DFT results

Calculations on a free-standing 2D crystal of Sb6STe8 with r²SCAN+D3(BJ) (remark: doubtful) yield an ionization energy of 5.4 eV.